Computed values

Compound & Space group & Method & Result \\
\hline
WIrPt2 & I-4m2, #119 & r²SCAN & ρ 21.27 g/cm3; energy relative to the most stable decomposition products 84 meV/atom; energy of cohesion 6.84 eV/atom; density of states at the Fermi level 0.61 per eV per atom \\
Na4Cu6ZnP16 & I-43m & GGA-PBEsol & ρ 3.78 g/cm3; energy relative to the most stable decomposition products 101 meV/atom; density of states at the Fermi level 0.34 per eV per atom \\